Relaxed structures from a DFT study of a neutral N atom on As's site in clean AlAs(110)

They can include metastable forms and reference structures, such as a clean host or a free molecule. Learned potentials proposed many of the starting structures, and made any amorphous part.

A slab (Al54As53H12N), relaxed in r2SCAN+rVV10 with the first 24 atoms held:
120
Lattice="12.0183 0 0 0 11.331 0 0 0 30" pbc="T T F"
H 0 0.912 6
H 4.006 0.912 6
H 8.012 0.912 6
H 2.003 3.366 6.041
H 6.009 3.366 6.041
H 10.015 3.366 6.041
H 0 6.578 6
H 4.006 6.578 6
H 8.012 6.578 6
H 2.003 9.031 6.041
H 6.009 9.031 6.041
H 10.015 9.031 6.041
Al 0 0 7.29
Al 4.006 0 7.29
Al 8.012 0 7.29
As 2.003 4.249 7.29
As 6.009 4.249 7.29
As 10.015 4.249 7.29
Al 0 5.665 7.29
Al 4.006 5.665 7.29
Al 8.012 5.665 7.29
As 2.003 9.915 7.29
As 6.009 9.915 7.29
As 10.015 9.915 7.29
As -0.001 1.34 9.325
As 4.007 1.34 9.325
As 8.012 1.339 9.325
Al 2.003 2.752 9.253
Al 6.01 2.753 9.257
Al 10.015 2.753 9.257
As -0.001 7.007 9.324
As 4.007 7.007 9.324
As 8.012 7.005 9.326
Al 2.003 8.419 9.257
Al 6.01 8.42 9.258
Al 10.015 8.42 9.258
As 2.003 4.169 11.265
As 6.01 4.168 11.273
As 10.015 4.168 11.273
Al -0.001 5.584 11.307
Al 4.007 5.584 11.307
Al 8.012 5.584 11.312
As 2.003 9.835 11.272
As 6.01 9.833 11.276
As 10.014 9.833 11.276
Al 4.008 11.249 11.31
Al 8.012 11.25 11.312
Al 12.017 11.249 11.31
As 4.008 1.34 13.303
As 8.012 1.339 13.307
As 12.016 1.34 13.303
Al 2.003 2.754 13.273
Al 6.011 2.757 13.287
Al 10.014 2.757 13.287
As -0.001 7.004 13.3
As 4.007 7.004 13.3
As 8.012 7.003 13.308
Al 2.003 8.419 13.283
Al 6.01 8.419 13.29
Al 10.014 8.419 13.29
As 2.003 4.171 15.274
As 6.014 4.169 15.299
As 10.011 4.169 15.299
Al 4.009 5.585 15.296
Al 8.012 5.594 15.312
Al 12.016 5.585 15.296
As 2.003 9.837 15.288
As 6.012 9.832 15.302
As 10.012 9.832 15.302
Al 4.01 11.247 15.297
Al 12.014 11.247 15.297
Al 8.012 11.251 15.303
As 4.013 1.338 17.29
As 8.012 1.327 17.31
As 12.012 1.338 17.291
Al 2.003 2.746 17.269
Al 6.014 2.757 17.312
Al 10.011 2.757 17.312
As 4.008 7.017 17.285
As 8.012 7.017 17.314
As 12.016 7.017 17.285
Al 2.003 8.431 17.3
Al 6.007 8.437 17.327
Al 10.017 8.437 17.327
As 2.003 4.147 19.26
As 6.003 4.156 19.325
As 10.021 4.156 19.325
Al 0.011 5.592 19.268
Al 3.995 5.593 19.268
Al 8.012 5.58 19.297
As 2.003 9.836 19.313
Al 8.012 11.236 19.309
Al 0.011 11.272 19.298
Al 3.995 11.272 19.298
As 5.992 9.813 19.371
As 10.032 9.813 19.371
As 0.04 1.391 21.32
As 3.966 1.391 21.32
As 8.012 1.368 21.307
As 0.037 6.991 21.314
As 3.97 6.991 21.314
As 8.012 6.992 21.33
Al 5.992 2.774 21.391
Al 10.032 2.773 21.391
Al 2.003 2.893 21.401
Al 5.993 8.402 21.438
Al 10.031 8.402 21.438
Al 2.003 8.455 21.365
N 2.003 4.28 22.646
Al 0.317 5.014 22.701
Al 3.689 5.014 22.701
Al 0.004 10.844 22.849
Al 4.003 10.844 22.849
Al 8.012 5.134 22.896
Al 8.012 10.837 22.851
As 5.857 4.015 23.496
As 10.167 4.015 23.496
As 2.003 9.67 23.514
As 6.004 9.684 23.539
As 10.021 9.684 23.539

A slab (Al54As53H12N), relaxed in r2SCAN+rVV10 with the first 24 atoms held:
120
Lattice="12.0183 0 0 0 11.331 0 0 0 30" pbc="T T F"
H 0 0.912 6
H 4.006 0.912 6
H 8.012 0.912 6
H 2.003 3.366 6.041
H 6.009 3.366 6.041
H 10.015 3.366 6.041
H 0 6.578 6
H 4.006 6.578 6
H 8.012 6.578 6
H 2.003 9.031 6.041
H 6.009 9.031 6.041
H 10.015 9.031 6.041
Al 0 0 7.29
Al 4.006 0 7.29
Al 8.012 0 7.29
As 2.003 4.249 7.29
As 6.009 4.249 7.29
As 10.015 4.249 7.29
Al 0 5.665 7.29
Al 4.006 5.665 7.29
Al 8.012 5.665 7.29
As 2.003 9.915 7.29
As 6.009 9.915 7.29
As 10.015 9.915 7.29
As 0.001 1.34 9.327
As 4.006 1.341 9.324
As 8.011 1.34 9.327
Al 2.003 2.754 9.258
Al 6.009 2.754 9.257
Al 10.015 2.752 9.257
As -0.001 7.006 9.322
As 4.006 7.003 9.33
As 8.013 7.007 9.322
Al 2.004 8.417 9.254
Al 6.009 8.417 9.254
Al 10.015 8.42 9.256
As 2.002 4.171 11.273
As 6.01 4.171 11.273
As 10.015 4.166 11.273
Al 4.006 5.584 11.321
Al 8.015 5.584 11.305
Al 12.015 5.584 11.305
As 2.003 9.831 11.268
As 6.009 9.831 11.268
As 10.015 9.837 11.271
Al 0.002 11.249 11.313
Al 4.006 11.246 11.307
Al 8.011 11.249 11.313
As 0.002 1.34 13.309
As 4.006 1.34 13.297
As 8.011 1.34 13.309
Al 2.004 2.755 13.283
Al 6.008 2.755 13.283
Al 10.015 2.752 13.286
As 4.006 7 13.325
As 8.02 7.003 13.298
As 12.011 7.003 13.298
Al 2.001 8.413 13.276
Al 6.011 8.413 13.276
Al 10.015 8.432 13.287
As 10.015 4.137 15.313
As 2 4.17 15.292
As 6.012 4.17 15.292
Al 4.006 5.574 15.327
Al 8.023 5.576 15.289
Al 12.007 5.576 15.289
As 2.002 9.839 15.271
As 6.011 9.839 15.271
As 10.015 9.855 15.297
Al 0.01 11.264 15.316
Al 4.006 11.254 15.291
Al 8.002 11.264 15.316
As 0.045 1.335 17.338
As 4.006 1.346 17.287
As 7.967 1.335 17.338
Al 10.015 2.707 17.329
Al 2.035 2.798 17.326
Al 5.977 2.798 17.326
As 4.006 7.021 17.32
As 8.016 6.999 17.275
As 12.014 6.998 17.275
Al 2.001 8.428 17.269
Al 6.011 8.428 17.269
Al 10.015 8.425 17.293
Al 8.021 5.544 19.249
Al 12.01 5.544 19.249
As 10.015 4.094 19.339
As 2.068 4.223 19.342
As 5.944 4.223 19.342
As 2.059 9.747 19.324
As 5.953 9.747 19.324
As 10.015 9.852 19.297
Al 0.049 11.225 19.331
Al 4.006 11.249 19.269
Al 7.963 11.225 19.331
Al 4.006 5.826 19.456
N 4.006 6.986 21.082
As 0.076 7.043 21.185
As 7.936 7.043 21.185
Al 2.356 8.143 21.234
Al 5.656 8.143 21.234
As 4.006 1.347 21.312
Al 10.015 8.419 21.303
As 0.052 1.33 21.366
As 7.961 1.33 21.366
Al 10.016 2.715 21.432
Al 2.038 2.834 21.404
Al 5.975 2.834 21.404
Al 4.006 5.599 22.418
Al 0.053 10.65 22.743
Al 7.958 10.65 22.743
Al 8.025 5.226 22.751
Al 12.006 5.226 22.751
Al 4.006 10.735 22.766
As 2.084 9.425 23.345
As 5.928 9.426 23.344
As 2.14 4.33 23.363
As 5.873 4.33 23.363
As 10.015 4.061 23.495
As 10.015 9.585 23.458

A slab (Al54As53H12N), relaxed in r2SCAN+rVV10 with the first 24 atoms held:
120
Lattice="12.0183 0 0 0 11.331 0 0 0 30" pbc="T T F"
H 0 0.912 6
H 4.006 0.912 6
H 8.012 0.912 6
H 2.003 3.366 6.041
H 6.009 3.366 6.041
H 10.015 3.366 6.041
H 0 6.578 6
H 4.006 6.578 6
H 8.012 6.578 6
H 2.003 9.031 6.041
H 6.009 9.031 6.041
H 10.015 9.031 6.041
Al 0 0 7.29
Al 4.006 0 7.29
Al 8.012 0 7.29
As 2.003 4.249 7.29
As 6.009 4.249 7.29
As 10.015 4.249 7.29
Al 0 5.665 7.29
Al 4.006 5.665 7.29
Al 8.012 5.665 7.29
As 2.003 9.915 7.29
As 6.009 9.915 7.29
As 10.015 9.915 7.29
As 0 1.345 9.323
As 4.006 1.345 9.323
As 8.012 1.341 9.323
Al 2.003 2.76 9.272
Al 6.011 2.756 9.256
Al 10.013 2.756 9.256
As 0.001 7.001 9.325
As 4.005 7.001 9.325
As 8.012 7.008 9.322
Al 2.003 8.415 9.253
Al 6.007 8.417 9.256
Al 10.018 8.417 9.256
As 2.003 4.161 11.311
As 6.015 4.168 11.273
As 10.009 4.168 11.273
Al 0 5.578 11.31
Al 4.006 5.578 11.31
Al 8.012 5.595 11.311
As 2.003 9.836 11.262
As 6.005 9.836 11.269
As 10.019 9.836 11.269
Al 8.012 11.245 11.303
Al 0.003 11.251 11.303
Al 4.003 11.251 11.303
As 0 1.339 13.297
As 4.007 1.339 13.297
As 8.012 1.31 13.308
Al 2.003 2.748 13.342
Al 6.017 2.743 13.279
Al 10.008 2.743 13.279
As 0.003 7.01 13.292
As 4.003 7.01 13.292
As 8.012 7.029 13.301
Al 2.003 8.428 13.274
Al 5.997 8.437 13.289
Al 10.028 8.436 13.289
As 6.005 4.165 15.274
As 10.019 4.165 15.274
Al 0.011 5.579 15.273
Al 3.995 5.579 15.273
Al 8.012 5.569 15.266
As 2.003 9.838 15.287
As 5.966 9.83 15.32
As 10.059 9.83 15.32
Al 8.012 11.207 15.305
Al 0.033 11.296 15.317
Al 3.973 11.296 15.316
As 2.003 4.161 15.377
As 8.012 1.343 17.261
As 0.07 1.437 17.302
As 3.937 1.437 17.302
Al 6.003 2.753 17.289
Al 10.021 2.753 17.289
As 0.055 6.91 17.316
As 3.951 6.91 17.316
As 8.012 6.986 17.257
Al 2.003 8.396 17.273
Al 5.973 8.351 17.3
Al 10.052 8.351 17.3
Al 2.003 3.004 17.587
N 2.003 4.177 19.204
Al 0.341 5.337 19.217
Al 3.665 5.337 19.217
Al 8.012 5.577 19.244
Al 4.011 11.249 19.206
Al 8.012 11.234 19.228
Al 12.013 11.249 19.206
As 5.921 4.173 19.28
As 10.103 4.173 19.28
As 2.003 9.815 19.274
As 6.004 9.807 19.256
As 10.021 9.807 19.256
Al 2.003 3.029 20.862
As 0.064 1.452 21.125
As 3.942 1.452 21.125
As 0.058 6.943 21.143
As 3.948 6.943 21.143
As 8.012 1.358 21.227
Al 6 2.773 21.318
Al 10.024 2.773 21.318
As 8.012 7.012 21.251
Al 2.003 8.432 21.342
Al 5.964 8.392 21.278
Al 10.06 8.392 21.278
Al 8.012 10.794 22.721
Al 0.058 10.927 22.692
Al 3.948 10.927 22.692
Al 4.021 5.161 22.752
Al 8.012 5.152 22.799
Al 12.004 5.161 22.752
As 2.003 3.922 23.169
As 2.003 9.719 23.438
As 5.941 9.708 23.362
As 10.084 9.708 23.362
As 6.005 3.99 23.468
As 10.02 3.99 23.468

A slab (Al54As53H12N), relaxed in r2SCAN+rVV10 with the first 24 atoms held:
120
Lattice="12.0183 0 0 0 11.331 0 0 0 30" pbc="T T F"
H 0 0.912 6
H 4.006 0.912 6
H 8.012 0.912 6
H 2.003 3.366 6.041
H 6.009 3.366 6.041
H 10.015 3.366 6.041
H 0 6.578 6
H 4.006 6.578 6
H 8.012 6.578 6
H 2.003 9.031 6.041
H 6.009 9.031 6.041
H 10.015 9.031 6.041
Al 0 0 7.29
Al 4.006 0 7.29
Al 8.012 0 7.29
As 2.003 4.249 7.29
As 6.009 4.249 7.29
As 10.015 4.249 7.29
Al 0 5.665 7.29
Al 4.006 5.665 7.29
Al 8.012 5.665 7.29
As 2.003 9.915 7.29
As 6.009 9.915 7.29
As 10.015 9.915 7.29
As 0.004 1.343 9.321
As 4.006 1.344 9.317
As 8.009 1.343 9.321
Al 10.015 2.75 9.252
Al 2.006 2.756 9.256
Al 6.006 2.756 9.256
As 8.016 7.005 9.323
As 12.014 7.005 9.323
Al 2.006 8.413 9.254
Al 6.007 8.413 9.254
Al 10.015 8.427 9.259
As 4.006 6.994 9.352
As 10.015 4.14 11.278
As 2.004 4.17 11.271
As 6.009 4.17 11.271
Al 8.02 5.573 11.301
Al 12.011 5.573 11.301
As 2.007 9.836 11.261
As 6.006 9.836 11.261
As 10.015 9.858 11.268
Al 0.014 11.263 11.311
Al 4.006 11.254 11.297
Al 7.998 11.263 11.312
Al 4.006 5.579 11.363
As 0.046 1.333 13.326
As 4.006 1.343 13.289
As 7.967 1.333 13.326
Al 10.015 2.707 13.288
Al 2.037 2.8 13.306
Al 5.975 2.8 13.306
As 0.003 7.001 13.279
As 8.009 7.001 13.279
Al 2.015 8.413 13.26
Al 5.997 8.413 13.26
Al 10.015 8.408 13.25
As 4.006 6.996 13.387
As 10.015 4.161 15.259
As 2.073 4.265 15.308
As 5.94 4.265 15.308
Al 0.003 5.574 15.272
Al 8.009 5.574 15.271
As 2.061 9.734 15.318
As 5.951 9.734 15.318
As 10.015 9.82 15.253
Al 0.042 11.18 15.291
Al 4.006 11.222 15.255
Al 7.971 11.18 15.29
Al 4.006 5.834 15.587
As 0.017 1.331 17.226
As 4.006 1.337 17.227
As 7.995 1.331 17.225
Al 10.015 2.727 17.246
Al 2.009 2.766 17.241
Al 6.004 2.766 17.241
As 0.088 7.023 17.232
N 4.006 7 17.218
As 7.924 7.022 17.232
Al 2.345 8.162 17.24
Al 5.667 8.162 17.24
Al 10.015 8.404 17.248
Al 4.006 5.831 18.837
As 10.015 4.149 19.239
As 2.075 4.258 19.175
As 5.937 4.258 19.175
Al 0.002 5.581 19.192
Al 8.01 5.581 19.192
As 2.061 9.717 19.177
As 5.951 9.717 19.177
Al 0.043 11.178 19.154
Al 4.006 11.22 19.193
Al 7.969 11.178 19.154
As 10.015 9.804 19.252
As 4.006 7.021 21.024
As 0.049 1.357 21.13
As 7.963 1.357 21.13
As 4.006 1.357 21.174
Al 2.04 2.829 21.242
Al 5.972 2.83 21.242
As 8.015 7.017 21.212
As 12.016 7.017 21.212
Al 10.015 2.731 21.267
Al 2.015 8.435 21.293
Al 5.997 8.435 21.293
Al 10.015 8.442 21.325
Al 4.006 5.177 22.615
Al 8.02 5.146 22.736
Al 12.011 5.145 22.736
Al 4.006 10.845 22.738
Al 0.024 10.866 22.724
Al 7.988 10.866 22.723
As 2.028 4.024 23.39
As 5.984 4.024 23.39
As 10.015 3.953 23.407
As 2.008 9.674 23.417
As 6.004 9.674 23.417
As 10.015 9.742 23.414

A slab (Al54As53H12N), relaxed in r2SCAN+rVV10 with the first 24 atoms held:
120
Lattice="12.0183 0 0 0 11.331 0 0 0 30" pbc="T T F"
H 0 0.912 6
H 4.006 0.912 6
H 8.012 0.912 6
H 2.003 3.366 6.041
H 6.009 3.366 6.041
H 10.015 3.366 6.041
H 0 6.578 6
H 4.006 6.578 6
H 8.012 6.578 6
H 2.003 9.031 6.041
H 6.009 9.031 6.041
H 10.015 9.031 6.041
Al 0 0 7.29
Al 4.006 0 7.29
Al 8.012 0 7.29
As 2.003 4.249 7.29
As 6.009 4.249 7.29
As 10.015 4.249 7.29
Al 0 5.665 7.29
Al 4.006 5.665 7.29
Al 8.012 5.665 7.29
As 2.003 9.915 7.29
As 6.009 9.915 7.29
As 10.015 9.915 7.29
Al 10.015 2.718 9.248
Al 2.021 8.407 9.238
Al 5.991 8.407 9.238
Al 10.015 8.399 9.233
As 0.04 1.333 9.34
As 4.006 1.342 9.319
As 7.972 1.333 9.34
Al 2.036 2.792 9.277
Al 5.976 2.792 9.277
As 0.006 7.004 9.311
As 8.006 7.004 9.311
As 4.006 6.985 9.381
As 10.015 4.158 11.236
As 10.015 9.824 11.231
As 2.072 4.259 11.285
As 5.94 4.259 11.285
Al 0.004 5.568 11.285
Al 8.009 5.568 11.285
As 2.062 9.733 11.298
As 5.95 9.733 11.298
Al 0.042 11.181 11.298
Al 4.006 11.22 11.274
Al 7.97 11.181 11.298
Al 4.006 5.825 11.581
As 0.018 1.327 13.236
As 4.006 1.335 13.243
As 7.994 1.327 13.236
Al 10.015 2.72 13.222
Al 2.009 2.762 13.221
Al 6.003 2.762 13.221
As 0.088 7.018 13.239
N 4.006 6.994 13.216
As 7.924 7.018 13.239
Al 2.344 8.156 13.218
Al 5.668 8.156 13.218
Al 10.015 8.399 13.221
Al 4.006 5.83 14.852
As 2.073 4.265 15.148
As 5.939 4.265 15.148
As 2.062 9.73 15.14
As 5.95 9.73 15.14
As 10.015 4.161 15.204
Al 0.003 5.574 15.198
Al 8.009 5.574 15.198
As 10.015 9.818 15.212
Al 0.043 11.177 15.171
Al 4.006 11.219 15.213
Al 7.97 11.177 15.171
As 0.045 1.335 17.133
As 7.967 1.335 17.133
As 4.006 6.998 17.051
As 4.006 1.345 17.176
Al 10.015 2.711 17.178
Al 2.037 2.803 17.155
Al 5.975 2.803 17.155
As 0.003 7.003 17.191
As 8.01 7.003 17.191
Al 2.016 8.416 17.202
Al 5.996 8.416 17.202
Al 10.015 8.412 17.22
Al 4.006 5.574 19.065
Al 0.015 11.272 19.149
Al 7.997 11.272 19.149
As 10.015 4.12 19.201
As 2.004 4.152 19.198
As 6.008 4.152 19.198
Al 8.02 5.571 19.162
Al 12.01 5.571 19.162
As 2.006 9.827 19.206
As 6.007 9.827 19.206
As 10.015 9.852 19.206
Al 4.006 11.261 19.17
As 4.006 7.021 21.08
As 0.006 1.359 21.173
As 4.006 1.356 21.185
As 8.006 1.359 21.173
As 8.02 7.025 21.162
As 12.011 7.025 21.162
Al 2.007 2.785 21.278
Al 6.005 2.785 21.278
Al 10.015 2.774 21.287
Al 2.004 8.439 21.262
Al 6.008 8.439 21.262
Al 10.015 8.461 21.271
Al 4.006 5.193 22.674
Al 8.017 5.182 22.724
Al 12.014 5.182 22.724
Al 0.005 10.832 22.722
Al 4.006 10.825 22.728
Al 8.007 10.832 22.722
As 2.012 4.036 23.395
As 6 4.036 23.395
As 10.015 4.015 23.412
As 2.005 9.656 23.401
As 6.008 9.656 23.4
As 10.015 9.679 23.409
